Computed values

Crystal & Symmetry & Theory & Theoretical smallest direct band-gap energy E$_g$,dir [eV] \\
\hline
CsCdAuS$_2$ & Cmme & HSE06+D3 & 3.25 \\